Computed values

Ag(100) deposited on FeAs2(101) by r2SCAN+rVV10 with HSE06 band edges (remark: this method failed a lab check: a barrier's change between two metals on one substrate) → φ_Bn 0.863 eV, φ_Bp 0.461 eV
Cu(111) deposited on SrGeO3(10-1) by r2SCAN+rVV10 with HSE06 band edges (remark: this method failed a lab check: a barrier's change between two metals on one substrate) → φ_Bn 1.16 eV, φ_Bp 4.11 eV
NiSb(10-11) deposited on InN(11-20) by r2SCAN+rVV10 with HSE06 band edges (remark: this method failed a lab check: a barrier's change between two metals on one substrate) → φ_Bn -0.619 eV, φ_Bp 1.30 eV
Pd2B(110) deposited on ZnAl2S4(111) by r2SCAN+rVV10 with HSE06 band edges (remark: this method failed a lab check: a barrier's change between two metals on one substrate) → φ_Bn 1.93 eV, φ_Bp 1.48 eV
CoSn2(100) deposited on AlN(0001)B, lattice match 2 by r2SCAN+rVV10 with HSE06 band edges (remark: this method failed a lab check: a barrier's change between two metals on one substrate) → φ_Bn 2.69 eV, φ_Bp 2.95 eV
Ti2AlC(0001) deposited on Th2N2Te(103) by r2SCAN+rVV10 with HSE06 band edges (remark: this method failed a lab check: a barrier's change between two metals on one substrate) → φ_Bn 0.290 eV, φ_Bp 1.76 eV
TmAu(100) deposited on YSF(10-10) by r2SCAN+rVV10 with HSE06 band edges (remark: this method failed a lab check: a barrier's change between two metals on one substrate; 4f levels left out) → φ_Bn 0.0236 eV, φ_Bp 3.51 eV
LaMg2(111) deposited on Ta3N5(001) by r2SCAN+rVV10 with HSE06 band edges (remark: this method failed a lab check: a barrier's change between two metals on one substrate) → φ_Bn -0.0249 eV, φ_Bp 2.26 eV
Fm-3m Ag(100) on I4/mmm Ba2ZrO4(001) by r2SCAN+rVV10 with HSE06 band edges (remark: this method failed a lab check: a barrier's change between two metals on one substrate) → φ_Bn 2.01 eV, φ_Bp 2.60 eV
TiTe2(0001) deposited on Xe(111) by r2SCAN+rVV10 with HSE06 band edges (remark: this method failed a lab check: a barrier's change between two metals on one substrate) → φ_Bn 3.88 eV, φ_Bp 3.09 eV
Ti2AlN(0001) deposited on GeAsSe(001) by r2SCAN+rVV10 with HSE06 band edges (remark: this method failed a lab check: a barrier's change between two metals on one substrate) → φ_Bn 1.18 eV, φ_Bp 1.10 eV
Mo5Si3(110) deposited on BaMgF4(010) by r2SCAN+rVV10 with HSE06 band edges (remark: this method failed a lab check: a barrier's change between two metals on one substrate) → φ_Bn 2.81 eV, φ_Bp 6.65 eV
1L MoSi2N4/Pb(100) by r2SCAN+rVV10 with HSE06 band edges (remark: this method failed a lab check: a barrier's change between two contacts, against spectra) → φ_Bn 0.177 eV, φ_Bp 2.20 eV
Au(110) deposited on Sc2O3(110) by r2SCAN+rVV10 with HSE06 band edges (remark: this method failed a lab check: a barrier's change between two metals on one substrate) → φ_Bn 2.75 eV, φ_Bp 2.94 eV
Ag(111) deposited on SrMoO4(101), lattice match 3 by r2SCAN+rVV10 with HSE06 band edges (remark: this method failed a lab check: a barrier's change between two metals on one substrate) → φ_Bn 1.68 eV, φ_Bp 3.50 eV
Ni(001) on ThO2(111) (fluorite structure) by r2SCAN+rVV10 with HSE06 band edges → φ_Bn 2.56 eV
Ni on BeTe(110) by r2SCAN with HSE06 band edges (remark: this method failed a lab check: a barrier's change between two contacts on one III–V crystal; this method failed a lab check: a barrier's change between two nitrides or other such compounds on Si or Ge) → φ_Bn 1.37 eV, φ_Bp 1.04 eV
Er(10-11) deposited on Ba2ZnAs2(010) by r2SCAN+rVV10 with HSE06 band edges (remark: this method failed a lab check: a barrier's change between two metals on one substrate; 4f levels left out) → φ_Bn 0.132 eV, φ_Bp 0.985 eV
Cr/InP(110) Schottky junction by r2SCAN with HSE06 band edges (remark: this method failed a lab check: a barrier's change between two contacts on one III–V crystal; this method failed a lab check: a barrier's change between two nitrides or other such compounds on Si or Ge) → φ_Bn 0.387 eV, φ_Bp 0.949 eV; vs expt.: Cr on InP: Schottky barrier for electrons 0.45 eV (single crystal, (110) face, n-type, clean UHV-cleaved surface, I-V)
HfSi/ZnTe(110) Schottky junction by r2SCAN with HSE06 band edges (remark: this method failed a lab check: a barrier's change between two contacts on one III–V crystal; this method failed a lab check: a barrier's change between two nitrides or other such compounds on Si or Ge) → φ_Bn 0.885 eV, φ_Bp 1.07 eV
RuAl(110) on LaAlO3(10−14) (rhombohedral perovskite structure) by r2SCAN+rVV10 with HSE06 band edges → φ_Bn 1.66 eV
Bi on InAlAs2(001) by r2SCAN with HSE06 band edges (remark: this method failed a lab check: a barrier's change between two contacts on one III–V crystal; this method failed a lab check: a barrier's change between two nitrides or other such compounds on Si or Ge) → φ_Bn 0.558 eV, φ_Bp 0.802 eV
Ag(100) deposited on Sb2S3(100) by r2SCAN+rVV10 with HSE06 band edges (remark: this method failed a lab check: a barrier's change between two metals on one substrate) → φ_Bn 0.312 eV, φ_Bp 1.47 eV
Mg(10-11) deposited on AlInAs2(100) [zincblende (110)] by r2SCAN+rVV10 with HSE06 band edges (remark: this method failed a lab check: a barrier's change between two metals on one substrate) → φ_Bn 0.570 eV, φ_Bp 0.828 eV
MgB2(10-10) deposited on InN(0001)A by r2SCAN+rVV10 with HSE06 band edges (remark: this method failed a lab check: a barrier's change between two metals on one substrate) → φ_Bn -0.646 eV, φ_Bp 1.33 eV
VRh3(110) deposited on CdTe(110) by r2SCAN+rVV10 with HSE06 band edges (remark: this method failed a lab check: a barrier's change between two metals on one substrate) → φ_Bn 0.336 eV, φ_Bp 0.955 eV
1L MoSi2N4/PdTe2 by r2SCAN+rVV10 with HSE06 band edges (remark: this method failed a lab check: a barrier's change between two contacts, against spectra) → φ_Bn 1.09 eV, φ_Bp 1.28 eV
Fm-3m Au(111) on Pnma LaYO3(110), fit 3 by r2SCAN+rVV10 with HSE06 band edges (remark: this method failed a lab check: a barrier's change between two metals on one substrate) → φ_Bn 3.81 eV, φ_Bp 2.54 eV
YP(100) deposited on Cu2CdSnTe4(001) by r2SCAN+rVV10 with HSE06 band edges (remark: this method failed a lab check: a barrier's change between two metals on one substrate) → φ_Bn 0.117 eV, φ_Bp 0.395 eV
CuAl(001) deposited on KMnF3(100) by r2SCAN+rVV10 with HSE06 band edges (remark: this method failed a lab check: a barrier's change between two metals on one substrate) → φ_Bn 1.78 eV, φ_Bp 3.29 eV
TiSi2(001) [Cmcm] deposited on BAsO4(100) by r2SCAN+rVV10 with HSE06 band edges (remark: this method failed a lab check: a barrier's change between two metals on one substrate) → φ_Bn 0.949 eV, φ_Bp 5.80 eV
a-La0.9Hf0.1O1.55 deposited on GaN by r2SCAN with hybrid band edges (remark: a learned potential made the glass; this method failed a lab check: barrier for electrons) → electron tunneling barrier 1.79 eV